First-principles data

Q: What does PET-OMat-S (machine-learned potential) give for the (101) surface of RhCo2Ni2Al5 [P4/mmm] (11.2 Å film)?
A: The surface energy is 2.4 J m-2.

Task: estimate the r²SCAN+rVV10 result for ScMgS2 (11-20) [R-3m] (7.2 Å film).
Answer: N(E) within ~0.2 eV of E_F 0.714 states/eV per atom

Q: What does r²SCANh give for Fe2K2Rb4O5 [Cm]?
A: The calculated largest gap near E_F is 2.563 eV, the calculated gap between the highest occupied and lowest unoccupied levels is 2.563 eV and the maximum atom-resolved spin moment is 3.359 Bohr magnetons.

Task: estimate the HSE result for RhKSe2 (10-10) [P-3m1] (6.6 Å film).
Answer: calculated electronic band gap 1.1 eV

Task: estimate the rev-vdW-DF2 result for Pd4Sc3Mg2 (10-10) [P-3m1] (7.9 Å film).
Answer: N(E) within ~0.2 eV of E_F 0.826 states/eV per atom

Q: What does GGA-PBEsol give for AlZnCuNi [P4mm]?
A: The N(E) within ~0.4 eV of E_F is 0.350 states/eV per atom.

Q: What does HSE give for NiSr3Ca [Fmm2]?
A: The calculated electronic band gap is 0.0 eV.

Q: What does r²SCAN give for In4Pd8Ti6ZrHfSb4 [C2]?
A: The mean atomic volume is 20 A^3/atom.